Computed values

Task: estimate the r2SCAN-D4/SMD//B3LYP-D4 result for the aqueous cleavage of the Si-N bond of Si(NH2)F2-NHSiH3 (a cluster model of silicon nitride) by HF (3 further explicit waters, etchant at 1 mol/L, an alternative to the lowest path found, associative path) (remark: this method missed its lab check; ωB97M-V's Si-N barriers are far below those from measured etch rates).
Answer: Gibbs free energy barrier at 25 °C (largest rise from the reactants or any preceding minimum) 33.8 kJ/mol

Q: What does RPBE//rev-vdW-DF2 give for Al(CH3CH(CH2)CH3)Cl2(ad) dissociation to AlCl2(ad) + CH3CH(CH2)CH3(ad) over Al3Ti(110) (Al termination) (remark: this method puts whole depositions too far uphill)?
A: The energy of reaction with all species adsorbed separately is 0.17 eV.

Q: What does PBEsol on HSE06 geometries give for a selenium-on-oxygen substitution in zincite (ZnO) (charge +1, spin 1/2, about C1 symmetry, nucleus: Zn with 3 O at 1.92 to 1.93 Å and 1 Se at 2.49 Å, 2.49 Å from the atom with the most spin)?
A: The ⁶⁷Zn quadrupolar coupling constant CQ is 36.5 MHz and the spin-up minus spin-down electron count in the atom's Voronoi cell is 0.033 electrons.

Q: What does RPBE give for substitutional Cu on the Al sublattice paired with a single Al vacancy in Al1 Cu3 (space group Pmmn, no. 59) (with the a axis shorter than b) (remark: the same calculation in r2SCAN missed its lab check on diffusion in compounds; its lowest form is Cu vacancy plus 2 × Cu on Al's site)?
A: The Em (∥ a) is 0.80 eV, the total activation enthalpy of diffusion along [100], ΔHf + ΔHm, at stoichiometry and 300 °C is 2.27 eV, the Em (∥ a) from the lowest metastable minimum on the path is 0.72 eV, the saddle-point energy relative to the unreconstructed defect, along a is 0.70 eV, the migration energy along the b axis is 0.80 eV and the Qb (formation plus migration), stoichiometric composition at 300 °C is 2.27 eV.